- monoclinic Hg1 S2 Zn1 (P2), -1.2% uniaxial deformation along [001]: PET-OMAD-S (machine-learned potential) strain energy Es 0.546 meV per atom, uniaxial stress (tension positive) -0.751 GPa
- trigonal Ca1 H2 O2 (P-3m1), ε_biax = -1.5% in the (0001) plane: GW (G0W0 from LDA) theoretical energy band gap 7.08 eV
- monoclinic Ga1 In3 N4 (Pm): GGA-PBEsol V/N 14.4 Å^3/atom
- monoclinic Ge1 Si7 Ta2 W2 (Pm): GGA-PBE density of electronic states g(E) within roughly 0.4 eV on either side of the Fermi level 0.248 states/eV per atom